First-principles data

1. Hf<sub>3</sub>Mn<sub>8</sub>Mo in P1: r²SCAN density of states at the Fermi energy including spin-orbit interaction 0.75 per eV per atom
2. HfRh<sub>2</sub>Sn in Fm-3m: r²SCAN density of states at the Fermi energy including spin-orbit interaction 0.74 per eV per atom
3. La<sub>3</sub>PTe<sub>2</sub> in C2/m: r2SCAN+rVV10 density of states at the Fermi energy including spin-orbit interaction 0.47 per eV per atom
4. Ni<sub>6</sub>PbY<sub>12</sub> in Im-3: r²SCAN density of states at the Fermi energy including spin-orbit interaction 0.84 per eV per atom
5. CaTlH in P4/nmm: r²SCAN density of states at the Fermi energy including spin-orbit interaction 0.24 per eV per atom
6. Cu3TeS4 in Pmn21: r²SCAN density of states at the Fermi energy including spin-orbit interaction 0.69 per eV per atom
7. Pd5SnSi in P4/mmm: r²SCAN density of states at the Fermi energy including spin-orbit interaction 0.15 per eV per atom
8. IrLa<sub>8</sub>Pt<sub>5</sub> in I-4: r²SCAN density of states at the Fermi energy including spin-orbit interaction 0.94 per eV per atom, cohesive energy including spin-orbit coupling 5.53 eV atom⁻¹
9. Ir5Ga4Al in P4/mmm: r²SCAN density of states at the Fermi energy including spin-orbit interaction 0.36 per eV per atom
10. As<sub>2</sub>IrLa in Cmcm: r²SCAN density of states at the Fermi energy including spin-orbit interaction 0.31 per eV per atom
11. Ti6ZnTe2 in P-62m: r²SCAN density of states at the Fermi energy including spin-orbit interaction 0.46 per eV per atom
12. Ca3Au7Ga4 in C2/m: r²SCAN density of states at the Fermi energy including spin-orbit interaction 0.36 per eV per atom